Crystal; Theory; Remark; Rate per path of hopping on the terrace (25 °C) [s⁻¹]; Rate per path of hopping on the terrace (100 °C) [s⁻¹]; Rate per path of hopping on the terrace (250 °C) [s⁻¹]; Rate per path of hopping on the terrace (400 °C) [s⁻¹]
single magnesium adatom at the B-type step edge, with its triangular microfacet, on silver (111); transition-state theory on PBEsol with r2SCAN+rVV10's prefactor; "the same calculation in r2SCAN+rVV10 missed its lab check on barriers; only a scale, as the barrier is under 3 kT"; 4.7e+11; 6.3e+11; 9e+11; 1.1e+12